r2SCAN gives a (11-20) slab of rhombohedral CaLaAsSe (space group R3m, No. 160) (6.4 Å thick film) a surface energy of 1.11 J/m2.
PET-OMAD-S+D3(BJ) (machine-learned potential) predicts that a (010) slab of monoclinic Ga2Al2NP3 (space group Cm, No. 8) (3.7 Å thick film) has a surface energy of 0.99 J/m2.
PBEsol predicts that a (100) slab of orthorhombic Sr2Ni3 (space group Immm, No. 71) (8.4 Å thick film) has a surface energy of 0.98 J/m2.
r2SCAN+D3(BJ) predicts that a (110) slab of tetragonal Nb3Ag2 (space group I4/mmm, No. 139) (9.5 Å thick film) has a surface energy of 2.21 J/m2.
LDA gives a (110) slab of cubic TiV2Ru (space group F-43m, No. 216) (10.6 Å thick film) (remark: doubtful: it includes the strain energy of another functional's geometry) a surface energy of 2.94 J/m2.
r2SCAN predicts that a (10-10) slab of hexagonal CaCuBi (space group P6_3mc, No. 186) (15.9 Å thick film) has a surface energy of 0.90 J/m2.
r2SCAN+SOC predicts that a (001) slab of orthorhombic ZrIr2Si (space group Cmcm, No. 63) (6.9 Å thick film) has a surface energy of 2.93 J/m2.
PBEsol gives a (001) slab of yttrium monoaluminate perovskite (10.3 Å thick film) a surface energy of 1.73 J/m2.